compound, space group, method, ε_misfit on Si(001) (best match with symmetry retained) [%], minimum coincidence cell area A_min on Si(001) (misfit ≤ 2%) [Å²], lattice mismatch strain with Si(001) for the best simple match that retains symmetry [%], ε_misfit on Si(001) (best simple lattice match) [%]
As4Ge2Si, I-4, r2SCAN meta-GGA, 0.6, 30, 0.6, 0.6